Computed values

Formula, Space group, Functional, Remark, ΔH_f [eV/atom]
Cu4MgP2, P42/mnm, DFT-HSE06, -, -0.29
CdCa3BaTe5, Cm, AM05, doubtful: it includes the strain energy of another functional's geometry, -1.33
HfSSe, P3m1, HSE06+D3(BJ), doubtful: it includes the strain energy of another functional's geometry, -1.69
CaBaPCl, R3m, DFT-PBEsol, -, -1.68
Sr2CaSnTe3Se, Pm, DFT-PBEsol, -, -1.39
GaPd2Mg, Fm-3m, RPA@r2SCAN, -, -0.74
SrBa2P2O6, C2/m, SevenNet-0 (machine-learned potential), -, -2.58
Lu3AuO6, P-1, N12, -, -2.67